Relaxed structures from a DFT study of an O vacancy near the interface of amorphous SiO2 on β-Ga2O3(-201)

They can include metastable forms and reference structures, such as a clean host or a free molecule. Learned potentials proposed many of the starting structures, and made any amorphous part.

A periodic cell (Ga60O155Si33, charge +1, net moment 1 μB), relaxed in HSE06:
248
Lattice="10.5862 0 0 0.3246 10.5813 0 0 0 27.0751" pbc="T T T"
Ga 3.973 6.804 0.383
Ga 7.935 0.645 0.459
Ga 10.18 2.937 0.67
Ga 1.654 4.813 0.674
O 2.279 0.291 0.938
O 9.724 1.149 0.87
O 5.722 7.188 0.853
O 7.988 9.424 0.87
O 1.364 3.056 1.043
O 3.394 5.172 0.994
O 8.852 6.628 1.194
O 10.651 8.981 1.237
Ga 6.319 8.839 1.266
O 2.933 8.023 1.371
O 5.117 10.145 1.41
O 6.897 1.687 1.486
O 4.097 2.43 1.459
O 6.24 4.517 1.483
O 9.008 3.918 1.609
O 0.711 6.059 1.632
Ga 10.58 0.086 2.316
Ga 5.254 1.235 2.313
Ga 2.439 2.119 2.305
Ga 7.38 3.292 2.348
Ga 4.508 4.115 2.256
Ga 6.529 6.143 2.327
Ga 8.946 8.445 2.264
Ga 3.47 9.662 2.27
Ga 1.398 7.584 2.435
Ga 9.631 5.496 2.609
O 7.106 8.023 2.946
O 0.743 1.54 3.223
O 1.617 9.371 3.277
O 9.394 10.058 3.269
O 3.418 0.758 3.379
O 2.924 3.65 3.407
O 5.022 5.734 3.387
O 10.006 7.328 3.441
O 5.73 2.918 3.474
O 7.894 5.342 3.485
O 6.269 0.132 3.629
O 4.45 8.593 3.603
O 8.499 2.292 3.664
O 10.697 4.384 3.716
O 2.253 6.542 3.758
Ga 7.932 0.641 4.169
Ga 10.202 2.686 4.186
Ga 1.82 4.818 4.227
Ga 3.97 6.934 4.222
Ga 6.096 9.075 4.225
Ga 3.377 0.959 5.234
Ga 1.511 9.459 5.185
Ga 5.563 3.097 5.276
Ga 7.748 5.24 5.322
Ga 9.911 7.35 5.301
O 1.011 7.81 5.832
O 3.183 9.869 5.809
O 5.046 1.421 5.852
O 7.252 3.567 5.872
O 9.448 5.67 5.888
O 0.022 0.065 5.985
O 7.844 0.73 6.044
O 6.565 6.436 6.036
O 8.702 8.527 6.008
O 2.229 2.152 6.051
O 10.071 2.824 6.056
O 4.413 4.28 6.072
O 1.654 4.936 6.084
O 3.82 7.066 6.071
O 5.98 9.175 6.054
Ga 2.057 6.701 7.04
Ga 9.361 10.064 7.014
Ga 6.06 0.379 7.105
Ga 0.674 1.578 7.058
Ga 8.275 2.478 7.068
Ga 2.868 3.677 7.074
Ga 10.486 4.566 7.1
Ga 5.033 5.822 7.067
Ga 7.169 7.951 7.095
Ga 4.202 8.829 7.09
O 9.47 1.241 8.074
O 6.741 1.894 8.144
O 1.076 3.335 8.133
O 8.919 3.978 8.147
O 3.254 5.448 8.061
O 0.531 6.115 8.119
O 5.41 7.579 8.078
O 2.661 8.213 8.102
O 7.583 9.697 8.072
O 4.821 10.378 8.088
O 10.392 8.985 8.228
O 1.673 0.514 8.311
O 6.068 4.757 8.319
O 8.228 6.841 8.291
O 3.893 2.648 8.355
Ga 9.918 7.312 8.8
Ga 1.493 9.416 8.835
Ga 3.355 0.975 8.939
Ga 5.579 3.087 8.933
Ga 7.752 5.176 8.903
Ga 9.353 1.337 9.917
Ga 3.135 5.51 9.872
Ga 5.237 7.708 9.937
Ga 7.447 9.812 9.942
Ga 0.918 3.45 10.008
O 6.968 8.094 10.386
O 9.169 10.249 10.4
O 4.79 6.004 10.464
O 0.413 1.785 10.565
O 2.601 3.904 10.566
O 9.837 7.354 10.659
O 4.177 8.96 10.684
O 1.325 9.375 10.676
O 6.009 0.343 10.84
O 3.171 1.175 10.756
O 5.629 3.234 10.793
O 7.627 5.225 10.788
O 10.281 4.585 10.851
O 2.131 6.622 11.007
O 8.327 2.282 11.269
Ga 7.907 7.07 11.63
Ga 10.233 9.187 11.628
Ga 0.33 6.196 11.699
Ga 5.777 4.938 11.762
Ga 2.694 8.478 11.775
Ga 1.504 0.767 11.895
Ga 6.456 1.832 11.948
Ga 3.592 2.78 11.929
Ga 8.764 4.13 11.98
Ga 4.705 10.456 11.972
O 8.628 8.666 12.434
O 10.414 0.182 12.648
O 4.165 4.449 12.696
O 6.337 6.492 12.662
O 2.955 10.095 12.691
O 4.803 1.603 12.764
Ga 2.947 5.783 12.756
Ga 9.15 1.422 12.926
O 1.972 2.349 12.863
O 9.007 6.005 12.895
O 0.745 7.937 12.863
O 1.253 5.176 12.973
O 3.652 7.393 13.031
O 7.029 3.738 13.132
O 5.697 9.362 13.229
O 9.733 3.112 13.344
O 7.522 0.741 13.363
Ga 7.476 9.514 13.548
Ga 0.904 3.531 13.743
Ga 5.357 7.626 13.821
Si 8.499 6.618 14.409
Si 0.688 7.867 14.508
O 7.437 7.857 14.55
Si 7.048 3.933 14.79
O 1.796 6.801 15
O 9.86 7.258 15.012
O 7.932 5.268 15.126
O 0.968 9.327 15.151
O 1.143 4.106 15.434
O 5.567 4.148 15.417
O 7.689 2.59 15.473
O 4.869 7.337 15.548
O 9.405 0.454 15.748
Si 1.694 5.509 15.987
O 1.308 1.294 16.069
Si 0.675 10.557 16.142
Si 8.198 1.367 16.392
O 3.56 2.775 16.391
O 3.247 5.292 16.373
Si 4.387 4.163 16.526
O 6.973 0.414 16.884
Si 4.904 7.957 16.985
Si 2.255 2.15 17.097
O 0.695 6.014 17.148
O 3.849 9.223 17.2
O 6.383 8.577 17.305
O 0.953 9.988 17.65
O 8.928 1.947 17.686
O 5.04 4.413 18.002
Si 6.828 9.931 18.026
O 2.921 1.093 18.125
O 1.48 3.164 18.1
O 4.486 6.979 18.222
O 8.434 4.45 18.321
Si 3.948 10.297 18.376
Si 0.306 6.447 18.625
Si 8.664 2.959 18.884
O 9.316 6.808 18.87
O 5.483 10.453 18.856
Si 5.132 5.71 18.984
O 1.231 7.717 19.022
Si 1.162 9.295 19.074
O 8.015 9.646 19.068
O 6.671 6.163 19.239
Si 8.202 5.705 19.328
Si 0.844 3.636 19.517
O 0.673 5.228 19.58
O 2.874 9.733 19.642
O 7.344 2.522 19.715
O 10.019 2.893 19.756
O 10.522 9.811 19.947
O 4.368 5.404 20.39
Si 8.957 9.774 20.364
O 1.735 3.381 20.799
O 8.477 5.203 20.842
O 8.409 0.599 21.079
Si 7.375 1.822 21.2
O 2.659 1.113 21.307
Si 2.995 10.112 21.382
O 8.633 8.629 21.464
O 1.757 9.105 21.616
Si 4.609 4.836 21.905
Si 2.483 2.604 21.952
O 6.192 4.614 22.011
Si 7.788 4.47 22.11
O 8.091 2.886 22.19
O 3.865 3.403 22.171
O 4.091 9.806 22.533
O 4.128 5.87 23.054
Si 8.883 8.661 23.075
Si 1.268 8.982 23.171
O 1.583 2.479 23.298
O 10.451 8.258 23.31
O 8.39 5.12 23.432
O 8.628 10.172 23.595
O 1.272 10.547 23.552
O 7.968 7.634 23.881
O 2.499 8.309 23.94
Si 3.893 9.163 24.062
O 5.08 8.11 24.203
Si 0.85 1.41 24.264
Si 4.735 6.521 24.432
O 9.857 1.595 24.545
Si 7.729 6.144 24.48
O 6.171 5.837 24.67
Si 8.783 0.403 24.909
O 3.823 10.179 25.349
O 1.611 1.35 25.691
O 3.761 6.443 25.692
O 7.617 1.021 25.79
O 9.79 9.825 25.844
O 8.406 5.896 25.888
O 1.65 9.309 26.234
O 10.542 7.321 26.3
Si 2.267 0.031 26.393
O 10.566 4.709 26.722
Si 10.772 8.861 26.661
Si 9.635 6.102 26.881

A periodic cell (Ga60O155Si33, charge +1, net moment 1 μB), relaxed in HSE06:
248
Lattice="10.5862 0 0 0.3246 10.5813 0 0 0 27.0751" pbc="T T T"
Ga 4.006 6.84 0.377
Ga 7.956 0.648 0.464
Ga 10.217 2.928 0.675
Ga 1.709 4.791 0.722
O 9.751 1.144 0.883
O 3.451 5.178 0.941
O 5.751 7.205 0.882
O 7.994 9.434 0.887
O 1.376 3.059 1.143
O 8.91 6.603 1.107
O 2.112 0.33 1.222
Ga 6.322 8.865 1.305
O 10.681 8.956 1.267
O 2.966 8.036 1.407
O 6.899 1.683 1.481
O 4.084 2.408 1.501
O 6.251 4.511 1.482
O 5.095 10.143 1.514
O 9.025 3.912 1.585
O 0.756 6.049 1.65
Ga 0.086 0.096 2.32
Ga 7.4 3.289 2.338
Ga 4.523 4.109 2.254
Ga 6.536 6.141 2.331
Ga 8.978 8.473 2.271
Ga 5.27 1.239 2.366
Ga 2.444 2.115 2.413
Ga 3.486 9.641 2.424
Ga 1.422 7.577 2.456
Ga 9.647 5.498 2.571
O 7.144 8.024 2.958
O 0.758 1.54 3.316
O 1.652 9.341 3.339
O 9.452 10.076 3.267
O 2.946 3.681 3.431
O 5.04 5.718 3.395
O 10.011 7.321 3.43
O 3.458 0.765 3.473
O 5.746 2.914 3.484
O 7.912 5.345 3.465
O 6.316 0.123 3.651
O 8.507 2.307 3.665
O 10.699 4.401 3.723
O 4.492 8.563 3.674
O 2.278 6.54 3.781
Ga 7.981 0.64 4.173
Ga 10.203 2.706 4.202
Ga 1.819 4.827 4.253
Ga 3.997 6.9 4.264
Ga 6.149 9.065 4.254
Ga 1.528 9.437 5.237
Ga 3.399 0.953 5.314
Ga 5.575 3.099 5.289
Ga 7.756 5.241 5.306
Ga 9.925 7.336 5.297
O 5.079 1.424 5.886
O 7.267 3.57 5.874
O 9.45 5.662 5.889
O 1.018 7.785 5.857
O 3.201 9.856 5.85
O 0.042 0.053 6.013
O 7.874 0.731 6.048
O 6.569 6.43 6.031
O 8.717 8.523 6.001
O 2.248 2.156 6.09
O 10.085 2.828 6.07
O 4.422 4.273 6.094
O 1.664 4.928 6.108
O 3.83 7.045 6.105
O 6.003 9.174 6.077
Ga 9.379 10.054 7.02
Ga 6.086 0.373 7.121
Ga 0.688 1.575 7.073
Ga 8.29 2.474 7.066
Ga 2.881 3.684 7.118
Ga 10.497 4.559 7.106
Ga 5.039 5.81 7.094
Ga 2.072 6.683 7.086
Ga 7.188 7.94 7.093
Ga 4.222 8.816 7.115
O 9.49 1.235 8.07
O 3.264 5.433 8.117
O 0.526 6.099 8.121
O 5.435 7.567 8.087
O 2.673 8.217 8.106
O 7.606 9.694 8.072
O 4.845 10.369 8.108
O 6.768 1.89 8.16
O 1.091 3.329 8.154
O 8.941 3.963 8.159
O 10.399 8.977 8.248
O 1.687 0.509 8.323
O 6.086 4.742 8.317
O 8.239 6.836 8.288
O 3.908 2.631 8.376
Ga 9.93 7.299 8.808
Ga 1.505 9.409 8.845
Ga 5.592 3.079 8.94
Ga 7.768 5.166 8.883
Ga 3.369 0.96 8.953
Ga 9.361 1.346 9.899
Ga 5.277 7.686 9.942
Ga 7.442 9.825 9.933
Ga 0.961 3.431 10.022
Ga 3.138 5.534 9.962
O 6.998 8.103 10.397
O 9.158 10.267 10.407
O 4.825 5.989 10.468
O 0.409 1.786 10.584
O 2.634 3.893 10.604
O 9.836 7.32 10.665
O 4.203 8.924 10.688
O 1.331 9.429 10.683
O 5.996 0.357 10.818
O 3.159 1.149 10.771
O 5.628 3.242 10.797
O 7.668 5.214 10.763
O 2.058 6.773 10.787
O 10.372 4.587 10.916
O 8.324 2.296 11.231
Ga 7.989 7.049 11.583
Ga 10.238 9.18 11.586
Ga 0.498 6.197 11.666
Ga 2.716 8.38 11.736
Ga 5.767 4.936 11.762
Ga 1.506 0.697 11.882
Ga 6.432 1.844 11.933
Ga 8.787 4.149 11.946
Ga 4.681 10.453 11.945
Ga 3.567 2.789 11.967
O 8.666 8.65 12.44
O 10.404 0.165 12.637
O 6.388 6.48 12.63
O 2.955 10.011 12.677
Ga 9.145 1.416 12.842
O 4.784 1.592 12.761
O 4.229 4.408 12.791
O 0.706 7.87 12.82
O 1.956 2.304 12.898
O 8.991 5.965 12.917
O 1.422 5.169 12.998
O 3.671 7.305 13.032
O 7.001 3.714 13.104
O 5.711 9.384 13.182
O 7.517 0.755 13.332
O 9.699 3.105 13.307
Ga 3.119 5.671 13.482
Ga 7.491 9.527 13.488
Ga 0.859 3.53 13.675
Ga 5.409 7.647 13.722
Si 8.425 6.598 14.377
Si 0.569 7.877 14.444
O 7.411 7.876 14.509
Si 7.008 3.896 14.741
O 1.664 6.859 15.047
O 9.786 7.231 15.028
O 0.923 9.352 14.973
O 7.809 5.269 15.118
O 7.673 2.567 15.421
O 5.532 3.966 15.438
O 0.811 4.144 15.405
O 4.933 7.297 15.45
O 9.321 0.36 15.613
O 3.2 5.189 15.57
Si 1.559 5.468 15.869
Si 0.556 10.428 16.095
O 1.208 1.143 16.268
Si 8.171 1.302 16.262
Si 4.231 4.155 16.343
O 3.246 2.882 16.439
Si 4.977 8.112 16.787
O 4.065 9.477 16.832
O 6.967 0.46 16.936
O 6.496 8.574 17.213
Si 2.151 2.034 17.252
O 1.031 5.833 17.331
O 9.027 1.942 17.49
O 0.594 9.614 17.487
O 4.605 4.663 17.844
O 8.275 4.441 18.035
O 4.353 7.241 18.033
Si 6.85 9.906 18.039
O 3.091 1.148 18.192
O 1.239 2.905 18.311
Si 3.936 10.224 18.267
Si 8.477 2.967 18.533
O 9.29 6.676 18.635
Si 0.299 6.305 18.673
Si 4.954 5.958 18.781
O 6.557 6.229 18.826
O 5.473 10.295 18.846
Si 1.172 9.167 18.933
Si 8.046 5.723 19.037
O 2.733 9.522 19.105
O 8.082 9.683 19.079
O 1.073 7.585 19.209
O 7.325 2.421 19.538
Si 0.647 3.464 19.688
O 0.457 5.045 19.676
O 9.636 2.834 19.8
O 10.681 9.852 19.934
O 4.383 5.804 20.288
Si 9.113 9.794 20.314
O 8.173 5.205 20.557
Si 8.328 2.151 20.8
O 8.575 0.643 21.057
O 1.252 3.03 21.067
O 8.832 8.698 21.46
O 3.287 1.69 21.69
O 2.615 9.725 21.741
Si 4.523 5.327 21.849
Si 3.622 0.115 21.864
O 5.992 4.642 21.97
Si 7.59 4.622 21.954
O 8.061 3.052 22.053
O 3.352 4.257 22.143
Si 2.428 2.95 22.185
O 4.407 6.494 22.954
O 0.383 8.56 22.966
Si 9.348 8.812 23.012
O 8.359 5.33 23.138
Si 1.754 9.405 23.087
O 4.199 0.063 23.389
O 9.013 10.308 23.537
O 1.04 0.295 23.594
O 1.669 2.801 23.612
O 8.556 7.757 23.918
O 2.832 8.773 24.102
Si 7.983 6.312 24.365
Si 0.966 1.621 24.477
Si 4.965 6.886 24.46
O 5.356 8.472 24.55
Si 4.193 9.57 24.55
O 6.405 6.181 24.569
O 9.967 1.739 24.81
Si 8.934 0.451 24.964
O 3.951 6.573 25.648
O 8.643 5.804 25.709
O 7.67 0.972 25.771
O 1.736 1.449 25.887
O 9.854 9.805 25.867
O 4.017 10.305 25.985
O 10.679 7.32 26.295
O 1.701 9.421 26.346
Si 2.275 0.133 26.68
O 10.675 4.685 26.726
Si 10.843 8.862 26.695
Si 9.75 6.087 26.835

A periodic cell (Ga60O155Si33), relaxed in HSE06:
248
Lattice="10.5862 0 0 0.3246 10.5813 0 0 0 27.0751" pbc="T T T"
Ga 8.046 0.604 0.344
Ga 4.165 6.856 0.285
Ga 10.302 2.916 0.655
Ga 1.797 4.787 0.677
O 9.82 1.136 0.829
O 3.552 5.189 0.802
O 5.873 7.193 0.92
O 8.097 9.412 0.886
O 9.019 6.558 1.041
O 1.477 3.041 1.076
O 2.141 0.334 1.168
Ga 6.428 8.858 1.335
O 10.829 8.902 1.254
O 6.985 1.65 1.385
O 3.094 8.005 1.385
O 4.162 2.399 1.473
O 6.33 4.491 1.47
O 5.181 10.126 1.517
O 9.106 3.88 1.585
O 0.878 5.991 1.694
Ga 4.591 4.108 2.206
Ga 0.186 0.092 2.262
Ga 5.361 1.229 2.324
Ga 7.475 3.24 2.293
Ga 6.614 6.119 2.341
Ga 9.08 8.475 2.263
Ga 2.515 2.11 2.379
Ga 1.536 7.559 2.422
Ga 3.566 9.627 2.405
Ga 9.727 5.484 2.537
O 7.242 8.029 2.978
O 9.563 10.071 3.247
O 0.819 1.548 3.275
O 1.745 9.33 3.32
O 3.508 0.76 3.449
O 3.001 3.704 3.368
O 5.102 5.696 3.383
O 10.067 7.301 3.413
O 5.818 2.88 3.452
O 7.986 5.348 3.454
O 6.403 0.114 3.629
O 8.567 2.283 3.648
O 0.165 4.39 3.73
O 4.575 8.555 3.674
O 2.354 6.55 3.793
Ga 8.07 0.613 4.168
Ga 10.26 2.694 4.193
Ga 1.875 4.833 4.232
Ga 4.077 6.892 4.266
Ga 6.227 9.066 4.262
Ga 1.564 9.423 5.22
Ga 3.432 0.938 5.297
Ga 5.618 3.078 5.262
Ga 7.794 5.23 5.296
Ga 9.954 7.326 5.282
O 1.046 7.775 5.846
O 3.237 9.841 5.839
O 5.114 1.406 5.866
O 7.305 3.555 5.857
O 9.484 5.654 5.886
O 0.075 0.034 6.013
O 7.915 0.715 6.045
O 6.601 6.414 6.032
O 8.744 8.51 6
O 2.279 2.138 6.085
O 10.117 2.809 6.066
O 4.46 4.248 6.085
O 1.702 4.914 6.096
O 3.87 7.03 6.108
O 6.038 9.168 6.083
Ga 9.405 10.041 7.035
Ga 6.105 0.363 7.127
Ga 0.714 1.559 7.081
Ga 8.315 2.461 7.071
Ga 2.912 3.669 7.116
Ga 10.523 4.547 7.104
Ga 5.067 5.79 7.101
Ga 2.095 6.669 7.081
Ga 7.212 7.927 7.106
Ga 4.244 8.805 7.121
O 9.504 1.221 8.088
O 3.281 5.415 8.119
O 0.544 6.089 8.118
O 5.453 7.554 8.095
O 2.687 8.207 8.102
O 7.618 9.684 8.085
O 4.857 10.364 8.111
O 6.782 1.885 8.16
O 1.108 3.316 8.157
O 8.959 3.957 8.157
O 1.706 0.487 8.327
O 6.107 4.723 8.325
O 8.257 6.82 8.3
O 10.416 8.954 8.256
O 3.928 2.615 8.386
Ga 9.947 7.28 8.835
Ga 7.785 5.151 8.909
Ga 1.517 9.391 8.864
Ga 3.38 0.949 8.976
Ga 5.607 3.068 8.971
Ga 9.343 1.329 9.93
Ga 0.945 3.419 10.033
Ga 3.12 5.521 9.973
Ga 5.264 7.667 9.957
Ga 7.417 9.819 9.954
O 6.982 8.092 10.412
O 9.139 10.243 10.416
O 4.809 5.968 10.471
O 0.404 1.768 10.582
O 2.618 3.878 10.616
O 9.815 7.299 10.691
O 4.178 8.911 10.686
O 1.304 9.404 10.699
O 5.968 0.366 10.826
O 3.132 1.141 10.789
O 5.62 3.243 10.828
O 7.659 5.198 10.784
O 2.023 6.762 10.774
O 10.356 4.571 10.939
O 8.31 2.287 11.262
Ga 7.958 7.029 11.616
Ga 10.207 9.161 11.618
Ga 0.491 6.179 11.694
Ga 2.691 8.364 11.744
Ga 5.71 4.92 11.812
Ga 1.472 0.696 11.911
Ga 6.4 1.846 11.989
Ga 3.513 2.796 12.022
Ga 8.764 4.133 11.981
Ga 4.649 10.45 11.952
O 8.629 8.635 12.473
O 10.362 0.166 12.642
O 6.339 6.469 12.639
O 2.924 9.999 12.684
O 4.733 1.585 12.781
O 4.168 4.417 12.837
Ga 9.1 1.405 12.912
O 1.899 2.31 12.934
O 0.656 7.85 12.854
O 1.394 5.158 13.034
O 8.919 5.928 12.959
O 3.628 7.274 13.014
O 6.929 3.651 13.193
O 5.676 9.369 13.181
O 7.463 0.736 13.336
O 9.66 3.095 13.349
Ga 7.451 9.506 13.531
Ga 3.069 5.678 13.604
Ga 0.811 3.539 13.749
Ga 5.356 7.64 13.74
Si 8.345 6.547 14.425
O 7.334 7.838 14.534
Si 0.486 7.869 14.484
Si 6.915 3.837 14.846
O 0.747 9.372 14.984
O 1.605 6.869 15.093
O 9.713 7.185 15.053
O 7.713 5.233 15.169
O 4.738 7.298 15.419
O 5.418 3.939 15.509
O 0.695 4.195 15.458
O 7.576 2.535 15.573
O 9.137 0.379 15.686
O 3.091 5.149 15.658
Si 1.452 5.499 15.97
Si 0.372 10.434 16.135
O 1.043 1.132 16.317
Si 4.105 4.071 16.422
Si 7.994 1.259 16.466
O 3.131 2.787 16.463
Si 4.733 8.047 16.803
O 3.762 9.364 16.938
O 6.725 0.374 16.972
O 6.244 8.52 17.195
Si 2.004 2 17.321
O 0.912 5.927 17.406
O 0.392 9.567 17.482
O 8.782 1.674 17.803
O 4.425 4.552 17.94
O 4.16 7.111 18.014
Si 6.61 9.812 18.071
O 2.899 1.06 18.256
O 1.159 2.936 18.342
O 7.941 4.048 18.261
Si 3.661 10.113 18.38
O 9.057 6.34 18.674
Si 4.816 5.886 18.813
O 6.413 6.113 18.797
Si 10.678 6.252 18.767
O 5.225 10.15 18.923
Si 8.315 2.654 18.98
Si 0.822 9.23 18.998
Si 7.811 5.41 19.12
O 7.843 9.49 19.079
O 2.412 9.477 19.229
O 0.593 7.669 19.314
O 6.946 2.093 19.67
Si 0.522 3.433 19.758
O 0.448 5.046 19.765
O 9.617 2.808 19.932
O 10.353 10.133 19.866
O 4.297 5.873 20.341
Si 8.825 9.764 20.345
O 7.81 4.947 20.67
O 1.384 3.06 21.051
Si 6.664 1.49 21.181
O 7.741 0.279 21.254
O 9.098 8.508 21.331
O 3.495 10.347 21.639
Si 4.346 0.908 22.042
O 3.637 2.355 22.018
Si 4.39 5.602 21.951
O 7.225 2.691 22.135
Si 7.258 4.313 22.062
O 5.709 4.721 22.232
Si 2.385 3.338 22.285
O 3.02 4.821 22.335
O 1 8.822 22.418
Si 9.945 8.62 22.72
Si 2.285 9.838 22.687
O 4.544 6.905 22.902
O 1.262 0.63 23.141
O 8.276 4.883 23.175
O 9.481 7.281 23.522
O 9.411 9.95 23.488
O 4.679 0.6 23.609
O 1.58 3.078 23.69
O 3.146 9.293 23.935
Si 8.351 6.227 24.08
O 6.834 6.734 24.15
Si 1.003 1.694 24.31
Si 5.312 7.239 24.327
O 5.604 8.829 24.538
Si 4.498 9.973 24.551
O 10.011 1.583 24.655
Si 9.097 0.228 24.856
O 7.774 0.711 25.615
O 8.753 5.838 25.581
O 4.419 6.742 25.562
O 1.731 1.355 25.727
O 10.041 9.731 25.912
O 4.172 10.495 26.052
O 0.283 7.233 26.3
O 1.914 9.319 26.313
Si 2.344 0.139 26.616
O 0.147 4.651 26.709
Si 0.461 8.778 26.684
Si 9.821 6.058 26.75
